Calculations on chlorine substituting for sulfur in a free-standing black-phosphorus-like puckered SnS monolayer with dielectric-dependent range-separated hybrid r²SCAN (remark: depends on the cell's size; one charge is never the lowest in HSE06 (negative U); such values missed their lab check) yield a trap level E_t − E_v (+1/0) of 2.23 eV, a trap depth E_c − E_t (+1/0) of 0.85 eV, a (+1/0) charge transition level relative to the vacuum level of -3.44 eV, a trap level E_t − E_v (0/-1) of 2.25 eV, a trap depth E_c − E_t (0/-1) of 0.83 eV and a (0/-1) charge transition level relative to the vacuum level of -3.42 eV.

Calculations on freestanding 1T-PtSe₂ monolayer with one Pt vacancy with rev-vdW-DF2 (remark: depends on the cell's size; such values missed their lab check) yield a trap level E_t − E_v (+1/0) of 0.14 eV, a trap depth E_c − E_t (+1/0) of 1.16 eV and a (+1/0) charge transition level relative to the vacuum level of -5.72 eV.

Calculations on a vacancy of Mo in free-standing monolayer MoSi2N4 with HSE06 (remark: such values missed their lab check) yield a trap level E_t − E_v (0/-1) of 1.19 eV, a trap depth E_c − E_t (0/-1) of 1.09 eV, a (0/-1) charge transition level relative to the vacuum level of -4.61 eV, a trap level E_t − E_v (-1/-2) of 2.09 eV, a trap depth E_c − E_t (-1/-2) of 0.19 eV and a (-1/-2) charge transition level relative to the vacuum level of -3.71 eV.

Calculations on S on O's site in alpha-quartz SiO2 (space group P3221) (net spin 1 μB at charge +1 and 0 μB at charge 0) with DD-r²SCAN yield a trap level E_t − E_v (+1/0) of 3.22 eV and a trap depth E_c − E_t (+1/0) of 7.36 eV.

Calculations on a Li-on-Mg substitution (Li_{Mg}) in B1 MgO (most stable geometry for each charge state) with HSEsol (remark: one charge would lose its carrier to a band; not checked against measurements) yield a trap level E_t − E_v (+1/0) of 0.00 eV, a pressure coefficient of ε(+1/0) − E_V of -7 meV/GPa and a linear pressure coefficient of E_CBM − ε(+1/0) of 71 meV/GPa.

Calculations on Ge on Al's site in wurtzite AlN (space group P63mc) (net spin 0 μB at charge +1 and 1 μB at charge 0) with HISS (remark: one charge is never the lowest (negative U); this method missed its lab check) yield a trap level E_t − E_v (+1/0) of 5.93 eV and a trap depth E_c − E_t (+1/0) of 0.69 eV.

With HSE06, we obtain for Cr on Ga's site in beta-Ga2O3 (space group C2/m) (on the Ga site with 4 O neighbours at a mean 1.84 Å, net spin 0 μB at charge +3 and 1 μB at charge +2) a trap level E_t − E_v (+3/+2) of 0.33 eV and a trap depth E_c − E_t (+3/+2) of 3.88 eV.

With HISS, we obtain for a N-on-O substitution (N_{O}) in monoclinic ZnGaInO₄ (space group No. 10) (ordered-cation model, O site with local environment Ga×2, Zn×2, mean 2.03 Å, N↑ − N↓ equivalent to 1 μB at q = 0 and 0 μB at q = -1) (remark: this method missed its lab check) a trap level E_t − E_v (0/-1) of 2.80 eV and a trap depth E_c − E_t (0/-1) of 1.25 eV.